Relaxed structures from a DFT study of O3 adsorbed on bare Ru(10-10)

They can include metastable forms and reference structures, such as a clean host or a free molecule. Learned potentials proposed many of the starting structures, and made any amorphous part.

A slab (O3Ru64), relaxed in r2SCAN+rVV10 with the first 32 atoms held:
67
Lattice="10.788 0 0 -5.394 8.5036 0 0 0 25" pbc="T T F"
Ru 0 1.063 5
Ru 2.697 1.063 5
Ru 5.394 1.063 5
Ru 8.091 1.063 5
Ru -2.697 5.315 5
Ru 0 5.315 5
Ru 2.697 5.315 5
Ru 5.394 5.315 5
Ru -1.349 3.189 5.779
Ru 1.349 3.189 5.779
Ru 4.045 3.189 5.779
Ru 6.743 3.189 5.779
Ru -4.045 7.441 5.779
Ru -1.349 7.441 5.779
Ru 1.349 7.441 5.779
Ru 4.045 7.441 5.779
Ru 1.349 1.063 7.336
Ru 4.045 1.063 7.336
Ru 6.743 1.063 7.336
Ru 9.44 1.063 7.336
Ru -1.349 5.315 7.336
Ru 1.349 5.315 7.336
Ru 4.045 5.315 7.336
Ru 6.743 5.315 7.336
Ru 0 3.189 8.114
Ru 2.697 3.189 8.114
Ru 5.394 3.189 8.114
Ru 8.091 3.189 8.114
Ru -2.697 7.441 8.114
Ru 0 7.441 8.114
Ru 2.697 7.441 8.114
Ru 5.394 7.441 8.114
Ru 0.007 1.073 9.695
Ru 2.7 1.067 9.692
Ru 5.398 1.063 9.704
Ru 8.086 1.067 9.706
Ru -2.699 5.316 9.714
Ru 0.002 5.309 9.701
Ru 2.697 5.314 9.695
Ru 5.401 5.319 9.708
Ru 4.05 3.185 10.418
Ru -4.041 7.451 10.443
Ru -1.352 3.178 10.473
Ru 1.358 3.194 10.464
Ru 6.742 3.202 10.496
Ru 1.347 7.44 10.47
Ru 4.046 7.425 10.483
Ru -1.349 7.453 10.483
Ru 9.427 1.041 12.02
Ru 1.32 1.083 11.988
Ru 4.043 1.056 11.996
Ru 6.766 1.067 12.008
Ru -1.316 5.303 12.011
Ru 1.324 5.304 12.008
Ru 4.024 5.312 11.987
Ru 6.761 5.306 12.017
Ru -0.017 3.168 12.69
Ru 8.147 3.196 12.706
Ru 0.019 7.443 12.688
Ru 2.668 7.433 12.694
Ru -2.736 7.455 12.734
Ru 5.413 7.472 12.728
Ru 2.756 3.192 12.771
Ru 5.324 3.183 12.777
O 6.704 6.338 13.747
O 4.025 1.914 13.764
O 4.053 4.469 13.759

A slab (O3Ru64), relaxed in rev-vdW-DF2 with the first 32 atoms held:
67
Lattice="10.8452 0 0 -5.4226 8.5487 0 0 0 25.1325" pbc="T T F"
Ru 0 1.069 5.027
Ru 2.711 1.069 5.027
Ru 5.423 1.069 5.027
Ru 8.134 1.069 5.027
Ru -2.711 5.343 5.027
Ru 0 5.343 5.027
Ru 2.711 5.343 5.027
Ru 5.423 5.343 5.027
Ru -1.356 3.206 5.81
Ru 1.356 3.206 5.81
Ru 4.066 3.206 5.81
Ru 6.779 3.206 5.81
Ru -4.066 7.48 5.81
Ru -1.356 7.48 5.81
Ru 1.356 7.48 5.81
Ru 4.066 7.48 5.81
Ru 1.356 1.069 7.375
Ru 4.066 1.069 7.375
Ru 6.779 1.069 7.375
Ru 9.49 1.069 7.375
Ru -1.356 5.343 7.375
Ru 1.356 5.343 7.375
Ru 4.066 5.343 7.375
Ru 6.779 5.343 7.375
Ru 0 3.206 8.157
Ru 2.711 3.206 8.157
Ru 5.423 3.206 8.157
Ru 8.134 3.206 8.157
Ru -2.711 7.48 8.157
Ru 0 7.48 8.157
Ru 2.711 7.48 8.157
Ru 5.423 7.48 8.157
Ru -0.002 1.058 9.747
Ru 2.711 1.067 9.75
Ru 5.423 1.067 9.75
Ru 8.136 1.058 9.747
Ru -2.711 5.345 9.75
Ru 0 5.345 9.75
Ru 2.713 5.354 9.748
Ru 5.421 5.354 9.748
Ru -1.355 3.2 10.518
Ru 1.356 3.206 10.522
Ru 4.067 3.212 10.518
Ru 6.778 3.206 10.522
Ru -4.057 7.48 10.513
Ru -1.355 7.48 10.531
Ru 1.347 7.48 10.513
Ru 4.066 7.48 10.528
Ru 1.354 1.048 12.065
Ru 6.78 1.048 12.065
Ru 4.066 1.072 12.07
Ru 9.49 1.056 12.059
Ru -1.355 5.34 12.07
Ru 1.357 5.363 12.065
Ru 4.067 5.354 12.06
Ru 6.777 5.363 12.065
Ru -0.002 3.192 12.739
Ru 2.713 3.22 12.739
Ru 5.421 3.22 12.739
Ru 8.136 3.192 12.739
Ru -2.683 7.48 12.763
Ru -0.028 7.48 12.763
Ru 2.692 7.481 12.885
Ru 5.442 7.481 12.884
O 2.86 7.469 14.775
O 5.273 7.469 14.774
O 4.066 7.452 15.539

A slab (O3Ru64), relaxed in vdW-DF2 with the first 32 atoms held:
67
Lattice="11.1785 0 0 -5.5893 8.8114 0 0 0 25.905" pbc="T T F"
Ru 0 1.101 5.181
Ru 2.795 1.101 5.181
Ru 5.589 1.101 5.181
Ru 8.384 1.101 5.181
Ru -2.795 5.507 5.181
Ru 0 5.507 5.181
Ru 2.795 5.507 5.181
Ru 5.589 5.507 5.181
Ru -1.398 3.304 5.988
Ru 1.398 3.304 5.988
Ru 4.191 3.304 5.988
Ru 6.987 3.304 5.988
Ru -4.191 7.71 5.988
Ru -1.398 7.71 5.988
Ru 1.398 7.71 5.988
Ru 4.191 7.71 5.988
Ru 1.398 1.101 7.602
Ru 4.191 1.101 7.602
Ru 6.987 1.101 7.602
Ru 9.782 1.101 7.602
Ru -1.398 5.507 7.602
Ru 1.398 5.507 7.602
Ru 4.191 5.507 7.602
Ru 6.987 5.507 7.602
Ru 0 3.304 8.408
Ru 2.795 3.304 8.408
Ru 5.589 3.304 8.408
Ru 8.384 3.304 8.408
Ru -2.795 7.71 8.408
Ru 0 7.71 8.408
Ru 2.795 7.71 8.408
Ru 5.589 7.71 8.408
Ru -0.001 1.089 10.048
Ru 8.385 1.089 10.048
Ru 2.796 5.521 10.048
Ru 5.588 5.521 10.048
Ru 2.796 1.1 10.052
Ru 5.588 1.1 10.052
Ru -2.794 5.509 10.052
Ru -0.001 5.509 10.052
Ru -1.397 3.293 10.843
Ru 1.397 3.304 10.845
Ru 4.192 3.315 10.842
Ru 6.987 3.304 10.845
Ru -4.18 7.71 10.83
Ru 1.386 7.71 10.83
Ru 4.191 7.71 10.831
Ru -1.397 7.71 10.852
Ru 1.396 1.073 12.443
Ru 4.191 1.106 12.449
Ru 6.989 1.073 12.443
Ru 9.782 1.064 12.44
Ru -1.397 5.502 12.449
Ru 1.399 5.535 12.443
Ru 4.193 5.539 12.441
Ru 6.985 5.535 12.443
Ru -0.003 3.284 13.124
Ru 2.798 3.325 13.124
Ru 5.586 3.325 13.124
Ru 8.387 3.284 13.124
Ru -2.761 7.71 13.155
Ru -0.034 7.71 13.155
Ru 2.754 7.711 13.318
Ru 5.63 7.711 13.317
O 2.912 7.683 15.224
O 5.471 7.683 15.223
O 4.191 7.612 16.022

A slab (O3Ru64), relaxed in rev-vdW-DF2 with the first 32 atoms held:
67
Lattice="10.8452 0 0 -5.4226 8.5487 0 0 0 25.1325" pbc="T T F"
Ru 0 1.069 5.027
Ru 2.711 1.069 5.027
Ru 5.423 1.069 5.027
Ru 8.134 1.069 5.027
Ru -2.711 5.343 5.027
Ru 0 5.343 5.027
Ru 2.711 5.343 5.027
Ru 5.423 5.343 5.027
Ru -1.356 3.206 5.81
Ru 1.356 3.206 5.81
Ru 4.066 3.206 5.81
Ru 6.779 3.206 5.81
Ru -4.066 7.48 5.81
Ru -1.356 7.48 5.81
Ru 1.356 7.48 5.81
Ru 4.066 7.48 5.81
Ru 1.356 1.069 7.375
Ru 4.066 1.069 7.375
Ru 6.779 1.069 7.375
Ru 9.49 1.069 7.375
Ru -1.356 5.343 7.375
Ru 1.356 5.343 7.375
Ru 4.066 5.343 7.375
Ru 6.779 5.343 7.375
Ru 0 3.206 8.157
Ru 2.711 3.206 8.157
Ru 5.423 3.206 8.157
Ru 8.134 3.206 8.157
Ru -2.711 7.48 8.157
Ru 0 7.48 8.157
Ru 2.711 7.48 8.157
Ru 5.423 7.48 8.157
Ru -0.003 1.067 9.741
Ru 2.711 1.075 9.75
Ru 5.42 1.078 9.74
Ru 8.135 1.075 9.737
Ru 5.418 5.337 9.742
Ru -2.707 5.337 9.754
Ru 0 5.339 9.77
Ru 2.706 5.342 9.752
Ru -1.356 3.191 10.486
Ru 1.352 3.218 10.519
Ru 4.066 3.2 10.496
Ru 6.787 3.212 10.497
Ru -4.064 7.486 10.514
Ru -1.355 7.455 10.539
Ru 1.353 7.499 10.489
Ru 4.061 7.482 10.51
Ru 4.057 1.041 12.036
Ru 4.098 5.351 12.033
Ru 1.368 1.095 12.075
Ru 6.768 1.112 12.059
Ru 9.5 1.06 12.063
Ru -1.379 5.305 12.083
Ru 1.393 5.344 12.074
Ru 6.734 5.34 12.069
Ru -2.728 7.471 12.741
Ru 5.412 7.486 12.729
Ru 0.086 3.187 12.823
Ru 8.047 3.201 12.816
Ru 0.007 7.509 12.786
Ru 2.715 7.512 12.78
Ru 2.646 3.189 12.897
Ru 5.497 3.183 12.889
O -1.339 4.184 13.796
O 1.354 6.415 13.801
O 4.073 3.218 14.146

A slab (O3Ru64), relaxed in vdW-DF2 with the first 32 atoms held:
67
Lattice="11.1785 0 0 -5.5893 8.8114 0 0 0 25.905" pbc="T T F"
Ru 0 1.101 5.181
Ru 2.795 1.101 5.181
Ru 5.589 1.101 5.181
Ru 8.384 1.101 5.181
Ru -2.795 5.507 5.181
Ru 0 5.507 5.181
Ru 2.795 5.507 5.181
Ru 5.589 5.507 5.181
Ru -1.398 3.304 5.988
Ru 1.398 3.304 5.988
Ru 4.191 3.304 5.988
Ru 6.987 3.304 5.988
Ru -4.191 7.71 5.988
Ru -1.398 7.71 5.988
Ru 1.398 7.71 5.988
Ru 4.191 7.71 5.988
Ru 1.398 1.101 7.602
Ru 4.191 1.101 7.602
Ru 6.987 1.101 7.602
Ru 9.782 1.101 7.602
Ru -1.398 5.507 7.602
Ru 1.398 5.507 7.602
Ru 4.191 5.507 7.602
Ru 6.987 5.507 7.602
Ru 0 3.304 8.408
Ru 2.795 3.304 8.408
Ru 5.589 3.304 8.408
Ru 8.384 3.304 8.408
Ru -2.795 7.71 8.408
Ru 0 7.71 8.408
Ru 2.795 7.71 8.408
Ru 5.589 7.71 8.408
Ru 0.002 1.104 10.04
Ru 2.791 1.109 10.048
Ru 5.588 1.109 10.043
Ru 8.383 1.107 10.039
Ru 5.592 5.5 10.038
Ru -2.794 5.498 10.054
Ru 0.003 5.502 10.081
Ru 2.784 5.506 10.057
Ru -1.399 3.289 10.793
Ru 4.191 3.303 10.801
Ru 6.994 3.306 10.83
Ru -4.188 7.718 10.827
Ru 1.396 7.732 10.802
Ru 4.186 7.715 10.827
Ru 1.395 3.324 10.855
Ru -1.396 7.679 10.856
Ru 4.181 1.067 12.405
Ru 9.792 1.096 12.443
Ru 6.97 1.151 12.446
Ru 4.231 5.508 12.393
Ru 6.937 5.516 12.446
Ru 1.414 1.129 12.455
Ru -1.431 5.456 12.462
Ru 1.444 5.519 12.459
Ru -2.779 7.698 13.125
Ru 5.557 7.718 13.114
Ru 0.127 3.276 13.233
Ru 8.258 3.287 13.22
Ru -0.119 7.731 13.203
Ru 2.92 7.739 13.196
Ru 2.718 3.295 13.304
Ru 5.671 3.28 13.299
O -1.387 4.237 14.18
O 1.397 6.796 14.154
O 4.197 3.306 14.555
